DFT results

- Eu1 Fe4 P12 (Im3̄): DFT-r2SCAN field gradient Vzz (Eu) 0.00 ×10²¹ V/m², field gradient Vzz (Fe) 4.01 ×10²¹ V/m², field gradient's asymmetry (Fe) 0.00, field gradient Vzz (P) -5.56 ×10²¹ V/m², field gradient's asymmetry (P) 0.68
- Ga4 Ge1 Sb2 Te1 (I4̄2m): r2SCAN+rVV10 field gradient Vzz (Ga) 9.25 ×10²¹ V/m², field gradient's asymmetry (Ga) 0.69, quadrupole coupling size (Ga) 38.2 MHz, highest NQR line (Ga) 20.6 MHz, field gradient Vzz (Ge) -1.14 ×10²¹ V/m², field gradient's asymmetry (Ge) 0.00
- Co2 Pt1 (I4/mmm): DFT-r2SCAN field gradient Vzz (Co) 1.91 ×10²¹ V/m², field gradient's asymmetry (Co) 0.00, quadrupole coupling size (Co) 19.4 MHz, highest NQR line (Co) 4.16 MHz
- Al16 Fe3 La4 (P4/mmm): DFT-r2SCAN field gradient Vzz (La) -1.98 ×10²¹ V/m², field gradient's asymmetry (La) 0.90, quadrupole coupling size (La) 9.85 MHz, highest NQR line (La) 1.93 MHz